## dissociation of Ru(hfac)(CO)* into Ru(CO)* and hfac* on Ru(0001), hfac: hexafluoroacetylacetonate
harmonic transition-state theory on RPBE//rev-vdW-DF2 results
remark: the saddle has no imaginary mode on a rigid slab
lg(k_fwd/s⁻¹) at 200 °C: 5.9
lg(k_fwd/s⁻¹) at 300 °C: 7.1
lg(k_fwd/s⁻¹) at 400 °C: 8.0
log10 of the reverse rate coefficient in s⁻¹ per surface site at 300 °C, for unit coverages of the reacting species: 8.6